[optB86b-vdW] ZrSSe-GaSe heterobilayer in AbbA BcA stacking with ZrSSe uppermost, its S atoms at the interface, Zr in the middle and Se outermost, stacking listed bottom to top, anions in uppercase, layers strained to a common in-plane lattice constant (remark: not checked against measurements): VBM energy with the top-side vacuum level set to zero = -5.996 eV, conduction band edge with respect to the vacuum level above the slab = -5.331 eV
[optB88-vdW//rev-vdW-DF2] formation of solid Ti5Si3 via 5 Ti(CH3CH(CH3)O)4(g) + 6 SiH3Cl(g) → Ti5Si3(s) + 20 CH3C(CH3)O(g) + 3 SiH2Cl2(g) + 16 H2(g) (remark: this method missed its lab check, putting depositions too far uphill): reaction energy without zero-point or thermal corrections = 30.73 eV, ΔG at 200 °C with each gas at 1 bar = 7.00 eV, ΔG at 300 °C with each gas at 1 bar = 2.83 eV, ΔG at 400 °C with each gas at 1 bar = -1.35 eV
[PW6B95-D3(BJ)//ωB97X-D3(BJ)] protolytic elimination of HI from TaI5 + PH3 to form Ta(PH2)I4 in the gas phase (remark: the same calculation in ωB97M-V missed its lab check on transition metals' reaction enthalpies): enthalpy of reaction at 298 K = 67.7 kJ/mol
[r2SCAN+rVV10] Sb adatom on Os(0001) (remark: not checked against measurements): adatom adsorption energy, E_ads = E(slab+atom) − E(slab) − E(atom) = -4.815 eV
[HSE06] C on Ga's site with added H near the interface of Al2O3 on GaN(0001), depth 1.3 Å in the GaN, Ga-polar (0001) face against Al2O3, interface 1 (remark: one site in one model; the passivant doesn't stay bonded at the defect; its depth differs with its charge; not checked against measurements): passivation reaction energy relative to H2 molecules, with the Fermi level at GaN midgap (negative if exothermic) = -1.04 eV
[harmonic transition-state theory on r2SCAN+rVV10//rev-vdW-DF2] dissociation of adsorbed Si3H8 into adsorbed SiH3SiHSiH3 and adsorbed H on the Si-terminated (011) surface of IrSi (b < a < c setting) precovered with 8.9 Cl per nm², simulation cell of 1.57 nm² in the surface plane (remark: the same calculation in rev-vdW-DF2 missed its lab check on clean surfaces' barriers; the layer rearranges into a higher form than its reference, and a lower one may exist): log₁₀(k_−1/s⁻¹), reverse step, per site with θ = 1 for each reacting adsorbate, T = 300 °C = -2.9
[r²SCAN] a Ge dangling bond (backed by three Ge) with added Cl near the interface of GeO2 on Ge(001), 1.4 Å into the Ge from interface 2 (remark: one site in one model; the site was built around H, so may be tight; a lower structure may be missing; not checked against measurements): chlorine binding energy (positive when bound, relative to the free atom) for a charge-conserving reaction at q = 0 = 2.34 eV, Eb vs. free Cl atom (EF = EV of Ge, positive if bound) = 2.26 eV, chlorine binding energy referenced to the free atom for a Fermi level in the middle of the germanium band gap (positive when bound) = 2.13 eV, Cl binding energy with respect to the isolated atom, Fermi energy at the conduction-band edge of Ge (positive if binding is favourable) = 2.00 eV
[HSE06 on r2SCAN geometries] a-InGaZnO (In:Ga:Zn = 1:3:6), Zn atom (bonded to 4 O; 2.60 Å from the defect) at an O vacancy holding one H (charge -1; as H on metal; the missing O was bonded to 1 In, 1 Ga and 2 Zn; nearest metals Zn at 1.6 Å, Zn at 1.8 Å, Ga at 2.2 Å, In at 2.3 Å and Zn at 2.6 Å) (remark: such values missed their lab check; a learned potential made the glass; it may ionize in a larger cell; metals trap two of the electrons, and in HSE06 such forms are almost never as stable as charge +1): C_Q (e²qQ/h) of ⁶⁷Zn = 18.0 MHz
[PBE0-D3(BJ) on r2SCAN+rVV10 geometries] Al3O3N with an amorphous structure, reaction Al-O + HBr → Al-Br + H-O of one molecule with one Al-O bond, one reaction site chosen for its low-lying saddle point, scissile bond 1.95 Å, target Al with a first shell of 4 O and 1 N, leaving O shared by 3 Al at 109° and 138° to the scissile bond (remark: a learned potential made the glass; the molecule falls apart with no barrier): computed supercell band gap at Γ in the product state = 5.63 eV
[r²SCAN] amorphous oxide of In and Ga in the atomic ratio 1:1, 12 O atoms (those within 4 Å of the defect) at interstitial H (charge -1; as H on metal; nearest metals Ga at 1.6 Å, In at 2.0 Å, Ga at 2.7 Å, In at 2.7 Å and Ga at 3.3 Å) (remark: not checked against measurements; a learned potential made the glass; usually not the lowest form at this charge; without the cell's charged background, about 0.2 eV higher per unit of positive charge): mean O 1s ΔBE (initial state, same atoms, defective minus defect-free) = -0.07 eV
[HSE06 on r2SCAN+rVV10 geometries] polar orthorhombic (Pca21) HfO2 with Sc on 6.25% of the cation sites and compensating vacancies on 1.56% of the O sites, uniform switching with polar-spacer interchange, (111) film, ε_biax = 0%, one quasirandom Hf30Sc2O63 cell: computed band gap (at the transition state) = 5.67 eV
[TASK] interstitial O near the interface of SiO2 on GaN(1-100), 0.7 Å into the amorphous SiO2 from interface 1, bonded to 2 Ga + 1 Si at charge +2, bonded to 1 Ga + 1 Si at charge -2 (remark: one site in one model; a metastable level in HSE06; the same calculation in HSE06 missed its lab check): (0/-1) charge transition level above the VBM of GaN = 2.14 eV, (-1/-2) charge transition level above the VBM of GaN = 2.58 eV